Simulation summary

crystal  space group  case  theory  remark  result
clean C54 TiSi2(001) surface  -  surface Ti atom (bonded to 8 Si, and to C of the adsorbate; level with the adsorbate-free surface's top heavy atom) beside reacted SiMe3Cl (split into C3H9Si (on Si and Ti) and Cl (on Ti)), coverage 0.64 per nm²  r²SCAN+rVV10  the thin slab distorts; the surface is metastable, as it has a lower form; other products may be lower  shortest Ti–Si bond length 2.58 Å; largest bond length d(Ti–Si) 2.96 Å; d(Ti–C_ads) 2.65 Å
rutile-phase TiO2 containing 1 La and 1 P in place of Ti atoms per 8 formula units  -  lowest arrangement found, stress-free, space group P1  LDA  not checked against measurements; the rutile cell is partly reconstructed  calculated band-gap energy 2.84 eV
monoclinic ZrO2  P21/c  interstitial F, net spin 2 μB at charge +1 and 1 μB at charge 0, in a metastable form at charge +1  HISS + one-dimensional multiphonon theory with HSE06 coupling  the same atoms are lower as another defect; the carrier changes its orbital on the way; the host also self-traps holes; from an extrapolated curve; near or past the s-wave limit, so it only shows fast capture; such values missed their lab check badly, and real capture can be far faster  direct NMP hole capture cross section, 300 K, charge state 0 3e-14 cm²
beta-Si3N4  P63/m  interstitial Si, net spin 1 μB at charge +3 and 0 μB at charge +2, in a metastable form at charge +2  r²SCAN  one charge would lose its carrier to a band; such barriers missed their lab check, and real ones can be far lower  E_b,p (classical, CC diagram, q = +2 before capture) 0.41 eV
interstitial H2 in amorphous InGaZnO_x (In:Ga:Zn = 5:1:6)  -  -  DD-PBE0  a learned potential made the glass; not checked against measurements  std. dev. among sites neighboring voids of the lowest single-hop activation barrier from H2 to one metal-coordinated H plus a hydroxyl (charge 0) 0.24 eV; standard deviation across sites next to voids of the minimum single-jump diffusion barrier of H2 (q = 0) 0.34 eV
diamond cubic silicon  Fd-3m, cubic  B(Si)–Vac(Si), in the lowest form on its migration path  HSE  a rival form or path lies close; the same calculation in r2SCAN missed its lab check  relaxation volume ΔV_rel of the -1 charge state, Fermi energy at the valence band edge -21.0 Å^3; relaxation volume in charge state -1 with the Fermi level at the conduction band minimum -18.1 Å^3
reaction Cu(P(CH3)3)* → Cu* + P(CH3)3* on Al-terminated θ-CuAl2(001) precovered with 10.9 Al per nm²  -  1.46 nm² cell  harmonic transition-state theory on rev-vdW-DF2  this method missed its lab check on clean surfaces' barriers  decadic logarithm of the forward rate coefficient in s⁻¹ at 200 °C 5.6; decadic logarithm of the forward rate coefficient in s⁻¹ at 300 °C 6.9; decadic logarithm of the forward rate coefficient in s⁻¹ at 400 °C 7.8; log10 of the site-normalized backward rate constant in s⁻¹ at unit coverages, 300 °C 7.1
amorphous InGaZnO4  -  O atom (bonded to 2 In and 1 Ga; to 2 In, 1 Ga and 1 Zn without the defect; 3.62 Å from the defect) at interstitial H (charge +1; as a hydroxyl; nearest metals Ga at 2.4 Å, In at 2.6 Å, Ga at 2.8 Å, Ga at 2.9 Å and Zn at 3.0 Å)  LAK on r²SCAN geometries  such values missed their lab check; a learned potential made the glass; includes a lasting rearrangement of the glass  ¹⁷O quadrupolar coupling constant C_Q 4.47 MHz
gaseous BuPO3H2  -  name: butylphosphonic acid  CCSD(T)//ωB97X-D3(BJ)  not checked against measurements  adiabatic ionization energy (AIE) including structural rearrangement of the cation 8.66 eV
*CCO → *C2 + *O on Mo(110) predosed with oxygen to 10.7 atoms nm⁻²  -  1.12 nm² cell  r²SCAN+rVV10//rev-vdW-DF2  the same calculation in rev-vdW-DF2 missed its lab check on clean surfaces' barriers; the layer has a lower arrangement that the search missed; the barrier may be too high, as the path starts above the reactants' lowest state; the layer rearranges into a higher form than its reference, and a lower one may exist  barrier height from the adsorbed reactant to the transition state 2.17 eV; transition-state energy relative to that on the clean surface, both referenced to the gas phase 1.98 eV
α-quartz silicon dioxide  -  Mg(Si)–P(Si), charge 0, spin 1/2, about C1 symmetry, nucleus: O with 1 Si at 1.58 Å and 1 Mg at 1.86 Å, 2.81 Å from the atom with the most spin  HSE  HSE06, which gave the structure, may spread the hole too far  ¹⁷O principal hyperfine coupling constant (smallest in magnitude) 3.62 MHz; ¹⁷O A-tensor eigenvalue of intermediate magnitude 4.01 MHz; largest-magnitude principal value of the ¹⁷O hyperfine tensor -63.3 MHz; core-polarisation term of the isotropic ¹⁷O HFCC 18.7 MHz
bilayer model 2 of a-HfO2 on top of a-SiO2  -  mean line of the regular Hf atoms inside the amorphous HfO2 in a stack  PBEsol on HSE06 geometries  one small model of the interface; the frozen core made Hf's shifts 21% too large in test molecules  atom-to-atom standard deviation σ of the Hf 4f chemical shift (initial state) 0.29 eV
the reaction TaNCl2* → TaNCl* + Cl* on N-terminated ε-TaN(10-11)  -  -  optB88-vdW//rev-vdW-DF2  the same calculation in rev-vdW-DF2 missed its lab check; no saddle, as the path falls straight to the products  top of the proposed energy profile, referenced to the adsorbed reactant 0.39 eV
gaseous ZnMe2(NMe3)  -  name: dimethyl(trimethylamine)zinc  binary-encounter-Bethe (BEB) theory on Hartree-Fock orbitals with an ωB97M-V threshold  not checked against measurements  total electron-impact ionization cross section at 70 eV 19.2 Å²; total electron-impact ionization cross section at 100 eV 18.9 Å²; total electron-impact ionization cross section at 200 eV 15.4 Å²; total electron-impact ionization cross section at 500 eV 9.35 Å²; total electron-impact ionization cross section at 1000 eV 5.79 Å²
SnO2 (space group P42/mnm) with 2.08% of the Sn atoms replaced by Mo (5.7×10²⁰ cm⁻³)  -  periodic array of neutral dopants, at the undoped r2SCAN lattice, no spin-orbit coupling  TASK on r²SCAN geometries  not checked against measurements  mean energy of the second-lowest minority-spin Mo d level in the conduction band (above the valence band edge) 5.09 eV; bottom of the second-lowest minority-spin Mo d level in the conduction band (above the valence band edge) 4.96 eV; top of the second-lowest minority-spin Mo d level in the conduction band (above the valence band edge) 5.23 eV; filling of the second-lowest minority-spin Mo d level in the conduction band 0.0 %; share on Mo of the second-lowest minority-spin Mo d level in the conduction band 53 %
free pair of neutral rubidium and tungsten atoms  -  lowest electronic state found, head-on collision, by centre-of-mass energy  scalar-relativistic ωB97M-V  not checked against measurements  r_min at 300 eV 0.938 Å; r_min at 1000 eV 0.691 Å; r_min at 3000 eV 0.510 Å
electron-attachment-induced fragmentation of vapor-phase GeF2Br into GeFBr⁻ and neutral F  -  -  ωB97M-V//ωB97X-D3(BJ)  not checked against measurements  0 K thermochemical limit for the reaction 1.84 eV
ligand exchange between [Ge(OH)5]⁻ and H4SiO4 yielding [Ge(H3SiO4)(OH)4]⁻ and H2O in aqueous solution  -  ligand, in any protonation state: silicate  r²SCAN-D4/SMD//B3LYP-D4 with no outer waters  not checked against measurements, and ωB97M-V/SMD's mean absolute error on binding constants is 8.1 log units  log_10 K (25 °C) 3.0
a-InZnO (In:Zn = 1:5)  -  Zn atom (bonded to 4 O; 2.45 Å from the defect) at interstitial H (charge -1; as a hydroxyl; nearest metals Zn at 2.4 Å, Zn at 2.5 Å, Zn at 2.5 Å, Zn at 2.6 Å and Zn at 2.7 Å)  r²SCAN  not checked against measurements; a learned potential made the glass; metals trap two of the electrons, and in HSE06 such forms are almost never as stable as charge +1; includes a lasting rearrangement of the glass; without the cell's charged background, about 0.2 eV higher per unit of positive charge; with the core hole its sign may differ  Zn 1s binding energy shift in the initial-state approximation, relative to the Zn mean in the pristine film 0.02 eV; ΔE_B(Zn 1s, initial state) with respect to the same site in the defect-free cell 0.00 eV
amorphous TiO2 surface bearing 4.1 OH groups per nm²  -  reaction O-H* + HfCp2Me2 → O-Hf(C5H5)2Me* + CH4 (HfCp2Me2 = bis(cyclopentadienyl)dimethylhafnium), 1.46 nm² cell  r²SCAN+rVV10  one patch of a glass that a learned potential made  Bader charge on the reacting O atom in the transition state -1.08 e; Bader charge on the reacting H atom in the transition state 0.44 e; Bader charge on the reacting Hf atom in the transition state 2.18 e; Bader charge on the reacting C atom in the transition state -0.46 e
a 5-layer stack of WSe2 in AbA BcB AbA BaB AcA stacking  -  sites lettered from the bottom, anions in capitals  r²SCAN+rVV10  not checked against measurements  change in average atomic-site electrostatic potential from layer 4 to layer 5 (numbered from the bottom up) -53.8 mV; interlayer electron transfer from layer 4 up to layer 5 1.49 ×10¹² cm⁻²
Gd-substituted Pbca ZrO2 (antipolar orthorhombic), Gd/(all cations) = 6.25%, compensating O vacancy site fraction = 1.56%  -  clamped to the polar phase's (111) plane at 0% biaxial strain, in its own lowest orientation, one quasi-random Zr30Gd2O63 cell  r²SCAN+rVV10  not checked against measurements  relative energy with respect to the ferroelectric Pca2_1 film -7.9 meV per formula unit
anatase TiO2 co-doped with 2 La and 1 Mo on Ti sites per 8 formula units  -  lowest arrangement found, stress-free, space group P1, the ideal anatase cell's axes a ≤ b, single domain at 0 K and fixed strain  GGA-PBEsol  the same calculation in r2SCAN+rVV10 missed its lab check; the anatase cell is probably only metastable; the anatase cell is partly reconstructed; the cell is polar, so this may be a frozen ferroelectric's response  Tr(ε_static)/3 30.9; static relative permittivity along the a axis 45.1; static permittivity ε_b 29.9; ε_c(0) 17.7
Ru–ligand bond scission in Ru(CH3C(O)CHC(CH2)O)(acac)* yielding Ru(acac)* + CH3C(O)CHC(CH2)O* on Ru(0001)  -  acac: acetylacetonate  RPBE//rev-vdW-DF2  this method puts whole depositions too far uphill  ΔE of reaction with adsorbates at infinite separation -0.86 eV
gaseous trimethoxo(pentamethylcyclopentadienyl)titanium (Ti(C5Me5)(OMe)3)  -  C atom (bonded to 3 H and C; one of 5 alike), isolated molecule  r²SCAN on r²SCAN+rVV10 geometries  -  ground-state QTAIM charge of C 0.01 e; Bader charge on C in the core-hole state, including the charge of the hole -1.12 e; full span of initial-state C 1s XPS shifts within the set of like atoms (highest − lowest) 0.37 eV
amorphous HfO2 slab with a coverage of 6.7 OH nm⁻², holding the Ru(dmbd)(CO)2 fragment left when Ru(dmbd)(CO)3 loses CO  -  reaction Ru(dmbd)(CO)2* + H2 → Ru(dmbd)(CO)(H2)* + CO, 1.19 nm² cell  rev-vdW-DF2//r²SCAN+rVV10  not checked against measurements; a higher saddle may lie on the way; one patch of a glass that a learned potential made; the ligand could probably leave far faster unaided; the precursor's own reaction is doubtful; the saddle covers only part of the step  activation barrier relative to the adsorbed state 1.48 eV; E_TS − E(separated reactants) 1.41 eV
single Cu adatom on hydroxylated α-Al2O3(0001), with 15.3 bridging OH per nm²  -  unreacted with the surface  GGA-PBEsol  the same calculation in r2SCAN+rVV10 missed its lab check  atomic binding energy to the surface, referenced to the atom in vacuum (positive if bound) 0.94 eV
reaction P2* → 2 P* on Si-terminated MnP-type RhSi(011) (axes b < a < c)  -  -  rev-vdW-DF2  not checked against measurements  ΔE of reaction with adsorbates at infinite separation -0.11 eV
Cr at the Cu(111)/β-Si3N4(0001) coincidence interface  -  one solute atom per 0.50 nm², matched at 9:1 surface cells, rotated by 0°, Si3N4 strained by -0.3% and -0.3%  GGA-PBEsol  not checked against measurements; an idealized interface, with no sites tried inside the Si3N4  E_seg,min (from a bulk Cu substitutional site, negative if bound) -0.56 eV
the gas-phase dissociative ionization e⁻ + MoCl(OMe) → Mo(OMe)⁺ + Cl + 2 e⁻  -  -  r²SCAN-D4//ωB97X-D3(BJ)  not checked against measurements  0 K thermochemical limit for the reaction 11.49 eV
gas-phase dissociative electron attachment e⁻ + dmamp → (CH3)2NCH2C(CH3)2⁻ + O  -  parent molecule: 1-dimethylamino-2-methyl-2-propoxyl radical  r²SCAN-D4//ωB97X-D3(BJ)  not checked against measurements  0 K thermochemical limit for the reaction 4.06 eV
CH2NCH adsorbed on Si-terminated CoSi2(111)  -  -  rev-vdW-DF2  -  net adsorbate charge (Bader partitioning of the electron density) -1.25 e; ΔΦ_ads at an area of 1.12 nm² per adsorbate -0.64 eV; ω_max of the adsorbate (harmonic) 3010 cm-1